Li3Mg3As2P [P3m1] was studied in r²SCAN, where its volume per atom equals 19 Å3/atom.
SrY₂Al₂O₇ [I4/mmm, tetragonal] was studied in r²SCAN, where its volume per atom equals 11 Å3/atom.
Within r²SCAN, gamma-indium(II) selenide is found to have a volume per atom of 31 Å3/atom.
Within r²SCAN, Eu₂H₂O [P3̄m1, trigonal] is found to have a volume per atom of 15 Å3/atom.
Within r²SCAN+U+rVV10, Rb2MnTiCl6 [C2/m] is found to have a volume per atom of 26 Å3/atom.
LiMg₆MnO₈ [P4/mmm, tetragonal] was studied in r²SCAN, where its volume per atom equals 9 Å3/atom.
Ag₂BeI₄ [I4̄2m, tetragonal] was studied in r²SCAN+rVV10, where its volume per atom equals 34 Å3/atom.
Cs2BiInBr6 [I4/m] was studied in r²SCAN, where its volume per atom equals 41 Å3/atom.
K₇Si₃C₃₂F₂₁ [P1, triclinic] was studied in r²SCAN+rVV10, where its volume per atom equals 13 Å3/atom.
CaMnSb₂ [P4/nmm, tetragonal] was studied in r²SCAN, where its volume per atom equals 26 Å3/atom.
NaBa₃N [Pm3̄m, cubic] was studied in r²SCAN, where its volume per atom equals 38 Å3/atom.
Bi₂MnO₃F₃ [Pc, monoclinic] was studied in r²SCAN+rVV10, where its volume per atom equals 13 Å3/atom.
Ti5W2Os5Si6 [P1] was studied in GGA-PBE, where its volume per atom equals 14 Å3/atom.
CeOF₂ [P2₁2₁2₁, orthorhombic] was studied in r²SCAN, where its volume per atom equals 13 Å3/atom.
KGaGeS₄ [C2, monoclinic] was studied in r²SCAN+rVV10, where its volume per atom equals 28 Å3/atom.
Cr3V2O10 [C2/m] was studied in r²SCAN+U, where its volume per atom equals 10 Å3/atom.